DFT results

Calculations on a free pair of neutral magnesium and osmium atoms (lowest electronic state found, positive if the Os end is positive) with scalar-relativistic r²SCAN yield a dipole at 0.6 Å internuclear separation of 3.11 D, a dipole at 0.7 Å internuclear separation of 0.58 D, a dipole at 0.8 Å internuclear separation of 0.26 D, a dipole at 0.9 Å internuclear separation of -1.11 D, a dipole at 1 Å internuclear separation of -1.95 D and a dipole at 1.1 Å internuclear separation of -1.93 D.

With ωB97M(2) with measured sublimation enthalpies, we obtain for the reaction Mo(acac)3(g) + 3/4 (CH3)2NNH2(g) → Mo(s) + 3/4 CH3NCH2(g) + 45/8 C2H4(g) + 3 CO2(g) + 3/4 HCN(g) (acac: acetylacetonate) (remark: the same calculation in ωB97M-V missed its lab check) an enthalpy of reaction at 298 K of 4.49 eV.

Calculations on Pt(cyclo[CCHCHCHCH]) adsorbed on Si-terminated PtSi(011) (axes b < a < c) with rev-vdW-DF2 (remark: this method missed its lab check) yield a formation energy with Pt(s), CH<sub>4</sub>(g) and H<sub>2</sub>(g) as reference states of 5.28 eV.

Calculations on the reaction WHCp2* → WCp2* + H* on W(110) with harmonic transition-state theory on optB88-vdW//rev-vdW-DF2 (remark: the same calculation in rev-vdW-DF2 missed its lab check on barriers) yield a log10(k<sub>f</sub>/s⁻¹) at 200 °C of 11.6, a log10(k<sub>f</sub>/s⁻¹) at 300 °C of 11.9, a log10(k<sub>f</sub>/s⁻¹) at 400 °C of 12.0 and a log10 of the reverse rate constant in s⁻¹ at 300 °C, per site at unit coverages of 10.5.